α-quartz SiO2(0001) surface with 9.7 geminal OH groups per nm², etch step (*O)2Si(OH)2 + H2O(g) + NH3(g) → (*O)Si(OH)3 + *OH + NH3(g) (H2O breaking the Si-O back bond, with NH3 as the proton's relay), lateral cell size: 1.44 nm²
functional: rev-vdW-DF2//r²SCAN+rVV10
remark: not checked against measurements
co-adsorption energy of both molecules before reaction (negative if bound): -1.11 eV
reaction energy (from the separated reactants to the separated products): 0.58 eV
reaction energy (from the separated reactants to the separated products, at the best site found): 0.16 eV
reaction energy (from the separated reactants to the adsorbed products, before desorption): 0.19 eV

dimer-reconstructed (100) face of Si0.5Ge0.5 with OH bound to each dimer's silicon atom and H to its germanium partner, alternating sides along the row, etch step (*Ge)2(*GeH)Si(OH) + HF(g) + HF(g) → (*Ge)2(*GeH)SiF + HF(g) + H2O(g) (HF replacing OH, with a second HF as the proton's relay), at the silicon atom that originally has one 1.66 Å Si-O bond and 2.39, 2.39 and 2.46 Å Si-Ge bonds, losing the 1.66 Å bond, 1.22 nm² per cell
functional: r²SCAN+rVV10
remark: not checked against measurements; one random arrangement of the alloy
co-adsorption energy of both molecules before reaction (negative if bound): -1.21 eV
reaction energy (from the separated reactants to the separated products): -0.38 eV
reaction energy (from the separated reactants to the adsorbed products, before desorption): -1.33 eV
desorption energy of both gaseous products: 0.95 eV

amorphous HfO2 with 6.7 F/nm², etch step *HfF4 + *O + HF(g) + H2O(g) → *HfF4-F + *O-H + H2O(g) (HF splitting its H-F bond over HfF4 and O, with H2O as the proton's relay), Hf site, CN = 7, starting bonds (Å): O 1.96/2.03/2.03, F 2.16/2.18/2.25/2.43, cell 1.19 nm²
functional: ωB97M-V//r²SCAN+rVV10
remark: not checked against measurements; one patch of a glass that a learned potential made; one site of one small amorphous model; the surface is metastable, as it has a lower form
co-adsorption energy of both molecules before reaction (negative if bound): -1.89 eV

amorphous Si3N4 substrate covered with NH2 at 4.3 per nm² and NH at 4.3 per nm², etch step (*N)3Si(NH2) + HF(g) + NH3(g) → (*N)2SiF(NH2) + *NH + NH3(g) (HF breaking the Si-N back bond, with NH3 as the proton's relay), initial d(Si-N) = 1.72, 1.75, 1.77, 1.77 Å at the reacting Si, 1.77 Å bond broken, cell area 1.16 nm²
functional: RPBE//r²SCAN+rVV10
remark: not checked against measurements; one patch of a glass that a learned potential made; one site of one small amorphous model; the surface is metastable, as it has a lower form
co-adsorption energy of both molecules before reaction (negative if bound): -0.68 eV